Simulation summary

Y12Ni6Pb (space group Im-3), (110) surface, no spin
functional: GGA-PBEsol
specific surface energy: 1.19 J/m^2

Ba2CaWO6(112) slab (space group I4/m)
functional: r²SCAN
specific surface energy: 1.14 J/m^2